Relaxed structures from a DFT study of SiH2I adsorbed on Si-terminated NiSi2(111) precovered with 8.7 Cl per nm²

They can include metastable forms and reference structures, such as a clean host or a free molecule. Learned potentials proposed many of the starting structures, and made any amorphous part.

A slab (Cl10H2INi36Si73), relaxed in rev-vdW-DF2 with the first 54 atoms held:
122
Lattice="11.5344 0 0 -5.7672 9.9891 0 0 0 30" pbc="T T F"
Si 0 2.22 6
Si 3.845 2.22 6
Si 7.69 2.22 6
Si -1.922 5.55 6
Si 1.922 5.55 6
Si 5.767 5.55 6
Si -3.845 8.879 6
Si 0 8.879 6
Si 3.845 8.879 6
Ni 1.922 1.11 6.785
Ni 5.767 1.11 6.785
Ni 9.612 1.11 6.785
Ni 0 4.44 6.785
Ni 3.845 4.44 6.785
Ni 7.69 4.44 6.785
Ni -1.922 7.769 6.785
Ni 1.922 7.769 6.785
Ni 5.767 7.769 6.785
Si 0 0 7.57
Si 3.845 0 7.57
Si 7.69 0 7.57
Si -1.922 3.33 7.57
Si 1.922 3.33 7.57
Si 5.767 3.33 7.57
Si -3.845 6.659 7.57
Si 0 6.659 7.57
Si 3.845 6.659 7.57
Si 1.922 1.11 9.139
Si 5.767 1.11 9.139
Si 9.612 1.11 9.139
Si 0 4.44 9.139
Si 3.845 4.44 9.139
Si 7.69 4.44 9.139
Si -1.922 7.769 9.139
Si 1.922 7.769 9.139
Si 5.767 7.769 9.139
Ni 0 0 9.924
Ni 3.845 0 9.924
Ni 7.69 0 9.924
Ni -1.922 3.33 9.924
Ni 1.922 3.33 9.924
Ni 5.767 3.33 9.924
Ni -3.845 6.659 9.924
Ni 0 6.659 9.924
Ni 3.845 6.659 9.924
Si 0 2.22 10.709
Si 3.845 2.22 10.709
Si 7.69 2.22 10.709
Si -1.922 5.55 10.709
Si 1.922 5.55 10.709
Si 5.767 5.55 10.709
Si -3.845 8.879 10.709
Si 0 8.879 10.709
Si 3.845 8.879 10.709
Si 7.732 0.001 12.293
Si -1.908 3.312 12.29
Si 1.957 3.305 12.292
Si 5.793 3.309 12.269
Si 0.02 6.644 12.321
Si 3.867 6.633 12.287
Si 7.698 6.625 12.291
Si -5.736 9.968 12.29
Si -1.878 9.981 12.289
Ni 0.022 2.195 13.021
Ni 3.891 2.204 13.046
Ni 1.964 5.509 13.04
Ni 5.773 5.509 13.033
Ni -3.808 8.857 13.016
Ni 3.89 8.859 13.03
Ni 7.704 2.223 13.055
Ni -1.937 5.514 13.066
Ni 0.053 8.903 13.055
Si 1.963 1.102 13.786
Si 9.618 1.1 13.81
Si 0.021 4.415 13.794
Si 1.969 7.741 13.79
Si 5.805 7.719 13.818
Si -1.881 7.757 13.769
Si 5.809 1.122 13.938
Si 3.88 4.4 13.935
Si 7.679 4.415 13.942
Si 5.782 5.466 15.446
Si -3.788 8.86 15.434
Si 0.027 2.178 15.462
Si 3.923 2.179 15.471
Si 7.72 2.216 15.507
Si -1.901 5.536 15.536
Si 1.977 5.472 15.491
Si 0.128 8.839 15.512
Si 3.954 8.824 15.469
Ni 1.951 1.09 16.019
Ni 9.659 1.06 16.043
Ni 0.021 4.406 16.03
Ni 2.043 7.68 16.025
Ni -1.81 7.773 15.998
Ni 5.863 7.699 16.067
Ni 5.834 1.019 16.231
Ni 7.739 4.459 16.238
Ni 3.869 4.361 16.27
Si -1.824 3.267 16.947
Si 1.876 3.265 16.929
Si 0.086 6.618 16.9
Si 2.083 9.845 16.935
Si -5.715 9.943 16.943
Si -1.975 9.904 16.909
Si 3.928 6.647 16.967
Si -3.706 6.803 16.965
Si 4.783 3.801 18.265
Cl 5.735 1.829 18.372
Cl 6.783 4.563 18.397
Cl -1.843 3.206 19.024
Cl 1.616 3.163 19.015
Cl 0.164 6.629 18.974
Cl -3.318 7.019 19.002
Cl 2.155 9.709 19.009
Cl -2.31 9.939 18.96
Cl 5.75 9.944 19.013
Cl 4.014 6.806 19.062
Si 4.163 3.802 20.591
H 3.833 2.396 20.955
H 3.085 4.749 20.961
I 6.154 4.425 21.917

A slab (Cl10H2INi36Si73), relaxed in rev-vdW-DF2 with the first 54 atoms held:
122
Lattice="11.5344 0 0 -5.7672 9.9891 0 0 0 30" pbc="T T F"
Si 0 2.22 6
Si 3.845 2.22 6
Si 7.69 2.22 6
Si -1.922 5.55 6
Si 1.922 5.55 6
Si 5.767 5.55 6
Si -3.845 8.879 6
Si 0 8.879 6
Si 3.845 8.879 6
Ni 1.922 1.11 6.785
Ni 5.767 1.11 6.785
Ni 9.612 1.11 6.785
Ni 0 4.44 6.785
Ni 3.845 4.44 6.785
Ni 7.69 4.44 6.785
Ni -1.922 7.769 6.785
Ni 1.922 7.769 6.785
Ni 5.767 7.769 6.785
Si 0 0 7.57
Si 3.845 0 7.57
Si 7.69 0 7.57
Si -1.922 3.33 7.57
Si 1.922 3.33 7.57
Si 5.767 3.33 7.57
Si -3.845 6.659 7.57
Si 0 6.659 7.57
Si 3.845 6.659 7.57
Si 1.922 1.11 9.139
Si 5.767 1.11 9.139
Si 9.612 1.11 9.139
Si 0 4.44 9.139
Si 3.845 4.44 9.139
Si 7.69 4.44 9.139
Si -1.922 7.769 9.139
Si 1.922 7.769 9.139
Si 5.767 7.769 9.139
Ni 0 0 9.924
Ni 3.845 0 9.924
Ni 7.69 0 9.924
Ni -1.922 3.33 9.924
Ni 1.922 3.33 9.924
Ni 5.767 3.33 9.924
Ni -3.845 6.659 9.924
Ni 0 6.659 9.924
Ni 3.845 6.659 9.924
Si 0 2.22 10.709
Si 3.845 2.22 10.709
Si 7.69 2.22 10.709
Si -1.922 5.55 10.709
Si 1.922 5.55 10.709
Si 5.767 5.55 10.709
Si -3.845 8.879 10.709
Si 0 8.879 10.709
Si 3.845 8.879 10.709
Si 7.731 -0.001 12.284
Si -1.899 3.315 12.309
Si 1.963 3.307 12.294
Si 5.781 3.311 12.278
Si 0.025 6.644 12.305
Si 3.879 6.639 12.296
Si 7.703 6.631 12.29
Si -5.727 9.964 12.295
Si -1.885 9.966 12.27
Ni 3.877 2.177 13.029
Ni 1.974 5.522 13.037
Ni 5.785 5.513 13.043
Ni -3.798 8.849 13.031
Ni 0.052 8.883 12.999
Ni 3.893 8.861 13.041
Ni 0.05 2.184 13.06
Ni 7.691 2.22 13.055
Ni -1.924 5.54 13.072
Si 9.613 1.102 13.779
Si 0.033 4.43 13.763
Si 1.961 7.749 13.816
Si 5.819 7.729 13.829
Si 1.974 1.07 13.89
Si 5.791 1.1 13.946
Si 3.889 4.381 13.909
Si 7.69 4.426 13.937
Si -1.866 7.78 13.869
Si 3.867 2.121 15.417
Si -3.766 8.881 15.447
Si 0.116 8.882 15.368
Si 0.01 2.217 15.497
Si 7.641 2.235 15.521
Si 2.006 5.528 15.49
Si 5.775 5.48 15.495
Si -1.869 5.611 15.534
Si 3.89 8.851 15.487
Ni 9.595 1.109 16
Ni 0.042 4.464 15.986
Ni 1.989 7.744 16.074
Ni 5.828 7.726 16.061
Ni -1.776 7.848 16.145
Ni 1.867 1.115 16.168
Ni 3.879 4.319 16.189
Ni 7.782 4.506 16.216
Ni 5.754 1.054 16.287
Si -1.809 3.316 16.882
Si 1.885 3.393 16.931
Si 5.675 9.939 16.901
Si 0.097 6.645 16.963
Si 3.898 6.613 16.984
Si -3.724 6.815 16.976
Si 1.984 9.959 16.976
Si -1.263 9.584 17.602
Si 5.1 2.871 17.689
Cl 2.675 0.549 18.225
Cl 6.861 4.028 18.267
Cl -1.668 3.229 18.946
Cl 8.071 0.11 19.01
Cl 1.678 3.424 19.009
Cl 0.123 6.274 18.998
Cl 5.535 9.907 18.971
Cl 3.938 6.667 19.059
Cl -3.65 6.969 19.052
Cl -0.707 9.264 19.581
Si 4.575 2.799 20.081
H 4.167 4.192 20.401
H 3.581 1.797 20.531
I 6.574 2.432 21.499

A slab (Cl10H2INi36Si73), relaxed in rev-vdW-DF2 with the first 54 atoms held:
122
Lattice="11.5344 0 0 -5.7672 9.9891 0 0 0 30" pbc="T T F"
Si 0 2.22 6
Si 3.845 2.22 6
Si 7.69 2.22 6
Si -1.922 5.55 6
Si 1.922 5.55 6
Si 5.767 5.55 6
Si -3.845 8.879 6
Si 0 8.879 6
Si 3.845 8.879 6
Ni 1.922 1.11 6.785
Ni 5.767 1.11 6.785
Ni 9.612 1.11 6.785
Ni 0 4.44 6.785
Ni 3.845 4.44 6.785
Ni 7.69 4.44 6.785
Ni -1.922 7.769 6.785
Ni 1.922 7.769 6.785
Ni 5.767 7.769 6.785
Si 0 0 7.57
Si 3.845 0 7.57
Si 7.69 0 7.57
Si -1.922 3.33 7.57
Si 1.922 3.33 7.57
Si 5.767 3.33 7.57
Si -3.845 6.659 7.57
Si 0 6.659 7.57
Si 3.845 6.659 7.57
Si 1.922 1.11 9.139
Si 5.767 1.11 9.139
Si 9.612 1.11 9.139
Si 0 4.44 9.139
Si 3.845 4.44 9.139
Si 7.69 4.44 9.139
Si -1.922 7.769 9.139
Si 1.922 7.769 9.139
Si 5.767 7.769 9.139
Ni 0 0 9.924
Ni 3.845 0 9.924
Ni 7.69 0 9.924
Ni -1.922 3.33 9.924
Ni 1.922 3.33 9.924
Ni 5.767 3.33 9.924
Ni -3.845 6.659 9.924
Ni 0 6.659 9.924
Ni 3.845 6.659 9.924
Si 0 2.22 10.709
Si 3.845 2.22 10.709
Si 7.69 2.22 10.709
Si -1.922 5.55 10.709
Si 1.922 5.55 10.709
Si 5.767 5.55 10.709
Si -3.845 8.879 10.709
Si 0 8.879 10.709
Si 3.845 8.879 10.709
Si -1.893 3.316 12.303
Si 1.966 3.31 12.293
Si 5.803 3.335 12.289
Si 0.027 6.619 12.28
Si 3.881 6.638 12.293
Si -3.821 6.664 12.28
Si -5.738 9.96 12.294
Si -1.881 9.966 12.269
Si 1.949 9.964 12.304
Ni 3.898 2.2 13.025
Ni 0.026 8.817 12.996
Ni -3.797 8.884 13.023
Ni 0.059 2.193 13.059
Ni 7.703 2.224 13.063
Ni -1.922 5.548 13.052
Ni 1.972 5.518 13.053
Ni 5.81 5.557 13.053
Ni 3.885 8.835 13.063
Si 5.791 1.046 13.833
Si 9.641 1.083 13.752
Si 0.009 4.442 13.772
Si 3.91 4.414 13.821
Si 1.988 1.093 13.884
Si 7.708 4.441 13.919
Si 1.954 7.736 13.856
Si -1.913 7.753 13.931
Si 5.844 7.77 13.913
Si 3.901 2.149 15.428
Si 0.041 8.751 15.361
Si -3.749 8.941 15.411
Si 7.682 2.12 15.507
Si 0.016 2.201 15.493
Si 1.986 5.524 15.494
Si -1.957 5.575 15.509
Si 5.848 5.585 15.489
Si 3.894 8.776 15.528
Ni 9.628 1.035 15.971
Ni -0.001 4.448 15.989
Ni 5.783 0.919 16.091
Ni 3.94 4.406 16.06
Ni 1.947 7.703 16.142
Ni 1.919 1.178 16.167
Ni 7.688 4.308 16.193
Ni 5.898 7.798 16.202
Ni -1.909 7.796 16.266
Si 11.495 0.016 16.932
Si 5.722 3.112 16.911
Si -1.847 3.226 16.863
Si 1.927 3.439 16.877
Si 1.973 9.918 16.943
Si -0.006 6.596 17.003
Si 3.939 6.594 17.015
Si -3.8 7.344 17.599
Si -1.239 9.616 17.567
Cl 2.86 0.804 18.233
Cl 7.59 5.281 18.265
Cl -1.719 3.162 18.926
Cl 1.951 3.699 18.945
Cl 8.105 0.257 18.957
Cl -0.133 0.369 18.972
Cl 5.647 2.869 18.971
Cl -0.268 6.158 19.019
Si 3.684 6.937 19.379
Cl -0.576 9.276 19.503
H 2.222 6.917 19.639
Cl -3.779 7.981 19.593
H 4.271 8.283 19.563
I 4.747 5.565 21.117

A slab (Cl10Ni36Si72), relaxed in rev-vdW-DF2 with the first 54 atoms held:
118
Lattice="11.5344 0 0 -5.7672 9.9891 0 0 0 30" pbc="T T F"
Si 0 2.22 6
Si 3.845 2.22 6
Si 7.69 2.22 6
Si -1.922 5.55 6
Si 1.922 5.55 6
Si 5.767 5.55 6
Si -3.845 8.879 6
Si 0 8.879 6
Si 3.845 8.879 6
Ni 1.922 1.11 6.785
Ni 5.767 1.11 6.785
Ni 9.612 1.11 6.785
Ni 0 4.44 6.785
Ni 3.845 4.44 6.785
Ni 7.69 4.44 6.785
Ni -1.922 7.769 6.785
Ni 1.922 7.769 6.785
Ni 5.767 7.769 6.785
Si 0 0 7.57
Si 3.845 0 7.57
Si 7.69 0 7.57
Si -1.922 3.33 7.57
Si 1.922 3.33 7.57
Si 5.767 3.33 7.57
Si -3.845 6.659 7.57
Si 0 6.659 7.57
Si 3.845 6.659 7.57
Si 1.922 1.11 9.139
Si 5.767 1.11 9.139
Si 9.612 1.11 9.139
Si 0 4.44 9.139
Si 3.845 4.44 9.139
Si 7.69 4.44 9.139
Si -1.922 7.769 9.139
Si 1.922 7.769 9.139
Si 5.767 7.769 9.139
Ni 0 0 9.924
Ni 3.845 0 9.924
Ni 7.69 0 9.924
Ni -1.922 3.33 9.924
Ni 1.922 3.33 9.924
Ni 5.767 3.33 9.924
Ni -3.845 6.659 9.924
Ni 0 6.659 9.924
Ni 3.845 6.659 9.924
Si 0 2.22 10.709
Si 3.845 2.22 10.709
Si 7.69 2.22 10.709
Si -1.922 5.55 10.709
Si 1.922 5.55 10.709
Si 5.767 5.55 10.709
Si -3.845 8.879 10.709
Si 0 8.879 10.709
Si 3.845 8.879 10.709
Si -1.889 3.311 12.315
Si 1.96 3.305 12.299
Si 5.788 3.316 12.299
Si 0.026 6.641 12.29
Si 3.874 6.644 12.3
Si -3.821 6.651 12.3
Si -5.726 9.971 12.299
Si -1.89 9.972 12.278
Si 1.952 9.978 12.289
Ni 3.879 2.185 13.04
Ni 7.702 2.204 13.041
Ni -1.902 5.548 13.041
Ni 1.958 5.527 13.031
Ni 5.791 5.537 13.038
Ni -3.796 8.869 13.04
Ni 0.036 8.86 12.989
Ni 3.883 8.862 13.03
Ni 0.059 2.187 13.065
Si 9.633 1.094 13.791
Si 0.025 4.431 13.791
Si 3.876 4.4 13.828
Si 7.709 4.429 13.832
Si 1.95 7.755 13.824
Si 5.819 7.764 13.827
Si 1.978 1.079 13.927
Si 5.788 1.077 13.89
Si -1.883 7.769 13.89
Si 0.072 8.84 15.357
Si 0.005 2.22 15.531
Si 3.887 2.156 15.492
Si 7.677 2.196 15.518
Si 1.954 5.544 15.487
Si 5.79 5.54 15.528
Si -1.907 5.577 15.519
Si -3.766 8.881 15.495
Si 3.868 8.859 15.485
Ni 9.607 1.104 16.022
Ni 0.005 4.45 16.022
Ni 3.879 4.405 16.066
Ni 7.706 4.433 16.077
Ni 1.957 7.753 16.087
Ni 5.816 7.762 16.064
Ni 5.792 1.011 16.178
Ni 1.887 1.134 16.205
Ni -1.822 7.802 16.177
Si -1.913 3.326 16.922
Si 1.915 3.424 16.935
Si 5.685 9.952 16.934
Si 5.787 3.284 16.989
Si 0.061 6.631 16.999
Si 3.879 6.643 16.968
Si -3.793 6.67 16.989
Si 1.981 9.954 17
Si -1.251 9.603 17.594
Cl 2.751 0.64 18.263
Cl 8.087 0.121 19.032
Cl -1.873 3.301 18.988
Cl 1.888 3.532 19.005
Cl 0.094 6.255 19.031
Cl 3.922 6.616 19.037
Cl 5.581 9.921 19.005
Cl 5.765 3.288 19.062
Cl -3.812 6.681 19.063
Cl -0.682 9.27 19.567
